{"compound": "RbCoO2", "space_group": "Cmce", "method": "r²SCAN", "calculated band gap [eV]": 0.46}
{"compound": "Ca3LaBi3", "space_group": "R3c", "method": "PBE", "ρ_calc [g/cm3]": 6.29, "energy above the lowest-energy combination of other phases [meV per atom]": -28, "cohesive energy (E_coh) [eV atom⁻¹]": 3.45}
{"compound": "ScRuZn", "space_group": "Cmcm", "method": "r²SCAN", "formation energy from the elements [eV atom⁻¹]": -0.43}
{"compound": "PdFe2BaO5", "space_group": "Pmma", "method": "r2SCAN+U", "largest atom-resolved magnetic moment [Bohr magnetons]": 3.65, "magnetisation μ0M [T]": 0.00, "energy advantage of parallel spin alignment over the best alternative arrangement [meV per magnetic atom]": -261}